Simulation summary

Within r2SCAN, the (111) surface of Heusler MgNi2In in Fm-3m (ending in half a plane of Mg over Ni) is found to have a mean of the two principal surface stresses (tension positive) of 0.9 N/m.